DFT results

crystal & symmetry & theory & G [GPa] & modulus of elasticity [GPa] \\
\hline
Mn$_5$Fe$_2$ & C2/c & r2SCAN & 40 & 106 \\
Mn$_2$VO$_5$ & C2/c & r²SCAN+U & 55 & 142 \\